DFT results

BaAg2GeSSe3 (space group No. 1), neutral Se on the S site (Se_{S}), 32-atom supercell, elemental reference states
functional: MACE-MPA-0+D3(BJ) (machine-learned potential)
defect formation enthalpy ΔHf: 0.3 eV

TiPd2Au4(100) slab (space group No. 12), 9.0 Å thick film
functional: EAM (force field)
E_surf: 1.3 J/m^2

PdPb2, (100) film, about 14 Å thick, with Sn for the outermost Pb
functional: HSE06
remark: doubtful
average DOS within approximately ±0.2 eV of the Fermi level: 0.464 states/eV per atom

Hf3ZrNi4Au2 (space group No. 38)
functional: PET-OMat-S (machine-learned potential)
polycrystalline transverse sound velocity: 2.174 km s⁻¹
ΘD (elastic): 286.8 K

Mo3S3I (space group No. 148), Se-on-I substitution (Se_{I}), 1 out of 4
functional: r²SCAN
average DOS within approximately ±0.4 eV of the Fermi level: 0.590 states/eV per atom

MnCo (space group Pm-3m)
functional: LDA (VWN)
magnetic moment: 2.0 μ_B/atom

CoSbS3 (space group No. 12), sheet, thickness 1 layer
functional: HSE06
ionization potential: 5.3 eV

Ta3W2Mo3(010) slab (space group No. 71), 4.5 Å thick film
functional: r²SCAN+SOC
remark: doubtful: it includes the strain energy of another functional's geometry
E_surf: 3.1 J/m^2

Ti2GaN(11-20) slab (space group No. 160), 7.4 Å thick film
functional: HSE06
average DOS within approximately ±0.2 eV of the Fermi level: 0.443 states/eV per atom

PrAgSb2(101) slab (space group No. 129), 8.0 Å thick film
functional: GGA-PBEsol
magnetic moment: 0.5 μ_B/atom

CaGe2O5 (space group P-1), W substituting for Ge (site 2 of 3), 1 in 12
functional: r²SCAN
remark: doubtful: two programs disagree under PBEsol
maximum local spin moment: 0.997 μB

matlockite-type GdOCl(100) slab, 7.8 Å thick film
functional: r²SCAN
magnetic moment: 2.3 μ_B/atom

Ni3P(001) slab (space group No. 63), 13.1 Å thick film
functional: r²SCAN+rVV10
E_surf: 2.5 J/m^2

ScAgTe2(11-20) slab (space group No. 160), 8.4 Å thick film
functional: HISS+SOC
theoretical min. direct gap: 2.086 eV

Ca5S4Se (space group C2/m), (110) surface, 7.6 Å film
functional: r²SCAN
electron affinity χ: 2.2 eV

Hf6In2N (space group P-3m1), (10-10) surface, 10.8 Å film
functional: r²SCAN+SOC
electron work function: 4.1 eV

Ti3AgCu4 (space group Pmm2), Au substituting for Ag, 1 in 4
functional: optB88-vdW
average DOS within approximately ±0.4 eV of the Fermi level: 0.851 states/eV per atom

La4AlSbS2 (space group P2/m)
functional: MACE-MPA-0 (machine-learned potential)
mean atomic volume: 30 Å3/atom

Sc4TiN4 (space group I4/m), Zr substituting for Sc, 1 in 16
functional: GGA-PBEsol
average DOS within approximately ±0.4 eV of the Fermi level: 0.415 states/eV per atom

SrScIn, (100) film, film thickness ~7 Å, plane indexed on the ordered lattice
functional: r²SCAN
average DOS within approximately ±0.2 eV of the Fermi level: 0.960 states/eV per atom

Sr2CaO3(10-10) slab (space group No. 164), 9.2 Å thick film
functional: GGA-PBEsol
electron affinity χ: 2.1 eV

LaInAl (space group No. 62), neutral missing In atom (v_{In}), 24-atom supercell, elemental reference states
functional: HSE06
remark: doubtful: it includes the strain energy of another functional's geometry
defect formation enthalpy ΔHf: 2.0 eV

palmierite-type Sr3V2O8, Mo-on-vanadium substitution (Mo_{V}), 1 out of 4
functional: r²SCAN
M_tot per cell: 1 μB

Ta2MoN3 (space group No. 187), neutral Mo on the Ta site (Mo_{Ta}), 24-atom supercell, elemental reference states
functional: GGA-PBEsol
defect formation enthalpy ΔHf: 1.4 eV